Calculated properties

r2SCAN meta-GGA predicts that Bi₃NdO₄Cl₄ (Pmm2, #25) has a ρ_calc of 7.12 g/cm³ and an energy above the lowest-energy combination of other phases of -8 meV atom⁻¹.

r2SCAN meta-GGA predicts that the (211) surface plane of Fe₃Ge (Pm3̄m, #221) has a work function Φ of 4.46 eV.

r2SCAN meta-GGA gives Nb₂ZrC₂ (Immm, #71) a formation enthalpy of -0.74 eV atom⁻¹.

r2SCAN+rVV10 predicts that ScEr₃S₆ (P2₁/m, #11) has a V/N of 21.4 Å3/atom.